We ran DFT-PBEsol on the band of the O-H stretch of hydrogen-bonded OH bonded to Si (the higher in wavenumber of 2 such; one mode per cell) at the reacting site before the step Ta-O-H* + HfCl4 → Ta-O-HfCl3* + HCl (earlier: TaCl5 binds at O-H and loses Cl as HCl, then H2O replaces the grafted group's Cl with OH, releasing HCl (four times)) on Q³ α-cristobalite SiO2(101) surface (4.9 SiOH nm⁻²) (supercell cross-section 1.6 nm²) (remark: such values missed their lab check in r2SCAN+rVV10) and found that its harmonic wavenumber is 3372 cm-1.